Formula & System & Functional & Mean density of states in a window of roughly ±0.2 eV centred on EF [states/eV per atom] & avg. Fermi velocity vF [10⁵ m/s] \\
\hline
CsCl-type AlRh & +2% (110) biaxial strain, out-of-plane dimension fixed & HSE06 hybrid DFT & 0.184 & 7.905 \\